Q: What does GGA-PBE give for a neutral O interstitial in orthorhombic PdZnAl6 in Pmmm (supercell size: 32 atoms)?
A: The N(E) within ~0.4 eV of E_F is 0.342 states/eV per atom.

Task: estimate the LAK result for orthorhombic HfSnS4 in Imma.
Answer: electron effective mass m* 0.46 m₀

Task: estimate the r²SCAN result for a neutral Cd-on-Mg antisite in MgCdTe2 in P-4m2 (32-atom cell).
Answer: mean outward NN displacement Δr around the defect 0.042 Å and max. displacement of host atoms 0.042 Å

Q: What does r²SCAN give for In replacing Si in hexagonal Ge3Si in P-6m2 (1-in-8 replacement)?
A: The ΔE_sub is 0.8 eV.